First-principles data

When a surface W atom (bonded to 10 W, and to As of the adsorbate; 0.1 Å above the adsorbate-free surface's top heavy atom) beside reacted AsH3 (split into As (on W) and 3 × H (on W)) on bare W(110) (coverage 0.88 per nm²) is calculated with r2SCAN+rVV10 (remark: other products may be lower), the W-W bond length (min) is 2.71 Å, the maximum W–W bond length is 3.20 Å and the r(W_surf–As_ads) is 2.90 Å.